Q: What does GFN1-xTB (tight binding) give for In4AlP3As2 (R3m, No. 160) (-2.4% biaxial strain in the (0001) plane, other dimensions held)?
A: The E_strain is 14.42 meV/atom and the half-trace of the in-plane stress tensor (compression negative) is -3.956 GPa.

Q: What does SevenNet-l3i5 (machine-learned potential) give for SrNb2C2 (P2/m, No. 10) (-2% biaxial strain in the (010) plane)?
A: The E_strain is 11.22 meV/atom and the half-trace of the in-plane stress tensor (compression negative) is -5.148 GPa.